Computed values

Formula  Symmetry  Case  Method  Enthalpy of formation [eV atom⁻¹]
tetragonal Ta2Zn4N  #98  -  r²SCAN  -0.25
tetragonal copper(II) metaborate (CuB2O4)  #141  -  r²SCAN+U  -2.04
rhombohedral La7LuCu6O21  #148  -  r²SCAN+U  -2.46
trigonal Mn2Zn3Sb4  #164  -  r²SCAN+rVV10  0.05
triclinic Sr2LaTaO6  #1  -  r²SCAN  -3.37
orthorhombic Ba2Y2S5  #26  -  r²SCAN  -2.42
tetragonal HgBe4Se5  #115  -  r²SCAN+rVV10  -0.76
orthorhombic ScAlP  #62  -  r²SCAN+rVV10  -0.86
monoclinic AlTiSe3  #12  -  r²SCAN+rVV10  -1.12
AlGe2N3  Pca21  -  r²SCAN  -0.56
rhombohedral Li4InO2  #166  -  r²SCAN+rVV10  -1.58
monoclinic Be7Mn2O11  #4  -  HSE  -2.38
Ba6Bi2O11  P1  -  r²SCAN  -2.33
tetragonal Mg2WFe  #129  -  r²SCAN  0.12
monoclinic SrAg3GaSe4  #12  -  r²SCAN  -0.78
orthorhombic CrThO5  #60  no spin  r²SCAN+rVV10  -2.78
tetragonal Ag4RuO5  #127  -  HSE  -0.27
YBiSnO6  P321  -  r²SCAN+rVV10  -2.14
triclinic Li4NbO5  #1  -  r²SCAN  -2.35
orthorhombic W4Zn3  #69  -  r²SCAN  0.10
triclinic BiMoSbSe5  #1  -  r²SCAN+rVV10  -0.47
orthorhombic MnZn2As2  #72  -  r²SCAN  -0.24
tetragonal LiNbFe2P2  #129  -  r²SCAN  -0.66
TiO2(CO2)  P-1  -  r²SCAN+rVV10  -2.35
Pt2GaSe5F  P-3m1  -  r²SCAN+rVV10  -0.78
rhombohedral Ni3AgAs3  #166  -  r²SCAN+rVV10  0.00
cubic cobalt dinitride (CoN2)  #205  -  r²SCAN  0.22
monoclinic Mn2FeCo  #12  -  r²SCAN  -0.09
trigonal Sc3MgPtP5  #164  -  r²SCAN+rVV10  -1.25
Cu2Zn3O4  Pc  -  r²SCAN  -1.22
MgBe3O4  Pmn21  -  HSE  -2.78
monoclinic FeScTaO5  #14  -  r²SCAN+U  -3.00